- La₂MgSn₉ [P4/mmm], point defect Mg(Sn)× (site 2 of 4), pure-element reservoirs, 24-atom supercell: r²SCAN+SOC (remark: doubtful: it includes the strain energy of another functional's geometry) energy of formation 0.0 eV
- Sr2GeO4 [P21/m], (010) surface, 14.6 Å film: r²SCAN ionization potential (IP) 6.0 eV
- Ag₂CoCu₃ (101̄0) [P3̄m1], 4.6 Å thick film: PET-OMat-S (machine-learned potential) surface energy 1.1 J/m2
- C₅Hf₂Ti₆ [Cm], vanadium substitutional on hafnium (4-fold site), substituted fraction x = 1/4: SevenNet-l3i5 (machine-learned potential) substitution energy E_sub 0.5 eV
- Ca₃Mg₄ (101) [I4/mmm], 3.7 Å thick film: WC electronic density of states near the Fermi level (within about 0.2 eV) 0.807 states/eV per atom
- Ce₂InPd₂ (100) [P4/mbm], 3.8 Å thick film: GGA-PBEsol (remark: doubtful) degree of spin polarisation around E_F 77.77 %
- Ge₃Pb₂Sn₃ [C2]: SevenNet-l3i5 (machine-learned potential) ΔH_f 0.1 eV per atom
- Co₇RhW [Imm2]: r²SCAN electronic density of states near the Fermi level (within about 0.4 eV) 0.977 states/eV per atom, degree of spin polarisation around E_F -51.23 %, maximum atom-resolved spin moment 1.776 Bohr magnetons
- Ta2Nb5 [R-3m], (10-11) surface, 7.9 Å film: mBEEF electronic density of states near the Fermi level (within about 0.2 eV) 1.246 states/eV per atom
- Bi₂Rb₂Sc₂Se [I4/mmm], point defect Sc(Bi)×, supercell of 35 atoms: HISS (remark: doubtful: the average over energy may be far from the value at the Fermi level itself, and can even change the other way) electronic density of states near the Fermi level (within about 0.4 eV) 0.148 states/eV per atom
- cubic Laves phase Ir₂Yb: HSE (remark: 4f levels left out) computed E_gap 0.0 eV
- AgCuGeHgTe₄ [I4̄], point defect Ga(Hg), substituted fraction x = 1/5: vdW-DF2 (remark: doubtful) substitution energy E_sub -0.7 eV